1. PdNiSi2 (Pmn21), +1% uniaxial strain along [001]: GGA-PBE strain energy 0.647 meV/atom, uniaxial stress (tension positive) 1.388 GPa
2. wurtzite InP (P63mc), -2% biaxial strain in the (0001) plane: PET-OMAD-S+D3(BJ) (machine-learned potential) strain energy 8.835 meV/atom, direction-averaged in-plane stress σip (positive for tension) -2.918 GPa
3. ordered W0.5Mo0.5S2, freestanding sheet, εxx = +2%, other strain components zero, x ∥ shortest lattice vector: MACE-MPA-0 (machine-learned potential) strain energy 5.345 meV/atom, σ2D (uniaxial, tensile positive) 2.834 N/m
4. tetragonal ordered Sn0.5Ge0.5 (I-4m2), biaxial ε∥ = -0.5%, (110) plane: PET-OMAD-S (machine-learned potential) strain energy 0.391 meV/atom, direction-averaged in-plane stress σip (positive for tension) -0.560 GPa